Computed values

## orthorhombic Cu8Cd4Sn3TaTe8Se8 (space group Imm2)
r2SCAN+rVV10 results
modulus of rigidity: 19 GPa
elastic modulus: 51 GPa

## ThTc2Si2 (space group I4/mmm)
r2SCAN meta-GGA results
modulus of rigidity: 34 GPa
elastic modulus: 94 GPa